r2SCAN+rVV10 predicts that CsLiSrBr4 (P21/m) has a hole effective mass along [010] of 0.51 m_e, a valence-band hole effective mass at an angle of 5° to a of 7.2 m_e and a valence-band hole effective mass at an angle of 5° to the reciprocal axis c* of 19 m_e.